Simulation summary

Task: estimate the DFT (LDA) result for H1 N1 Sr1 (I4mm).
Answer: enthalpy of formation -0.91 eV atom⁻¹